Simulation summary

Crystal, System, Functional, Remark, Harmonic vibrational frequency [1/cm], Harmonic band position after H → D exchange [1/cm]
adsorbate-free Si(001)-(2x1), "band of the twist of SiH2 bonded to Ge and Si (mixed with the rock of SiH3 bonded to Si; one mode per cell) at the reacting site after the step Si2H6(g) → Si2H5* + H* (at neighbouring atoms of two dimers in one row (bare Si and bare Ge)), 2.4 nm² surface cell", r2SCAN+rVV10, the product may have lower forms, 669, 490